TlNdBr$_{4}$ (space group No. 15) was studied in r2SCAN+rVV10, where its average electron effective mass equals 3.30 m_e.
CrN (space group No. 63) was studied in r2SCAN, where its average electron effective mass equals 1.10 m_e.
CaZn(SO$_{4}$)$_{2}$ (space group No. 147) was studied in r2SCAN, where its average electron effective mass equals 0.55 m_e.
Within r2SCAN+rVV10, Cs5As2Cl2 (space group Cmce) is found to have an average electron effective mass of 2.10 m_e.
Pa$_{3}$NpN$_{7}$ (space group No. 63) was studied in r2SCAN, where its average electron effective mass equals 3.30 m_e.
Within r2SCAN, Cs$_{3}$GaO$_{3}$ (space group No. 12) is found to have an average electron effective mass of 0.43 m_e.
Cm(IO$_{3}$)$_{3}$ (space group No. 14) was studied in r2SCAN, where its average electron effective mass equals 4.30 m_e.
NH$_{4}$CuWSe$_{4}$ (space group No. 1) was studied in r2SCAN+rVV10, where its average electron effective mass equals 2.10 m_e.